First-principles data

formula; symmetry; system; method; density of states within about 0.4 eV of the Fermi level [states/eV per atom]
Ni3GeS4; I-42m; -; GGA-PBEsol; 0.746
Ti5Te4 (titanium telluride); I4/m; Zr_Ti (7-fold site), on 1 of 15 sublattice sites; HSE12; 0.520
Sc4C2F3; -; P_C in a sheet, on 1 of 8 sublattice sites; GGA-PBEsol; 0.305
HfTiSi (hafnium titanium silicide); P31m; -; GGA-PBEsol; 0.654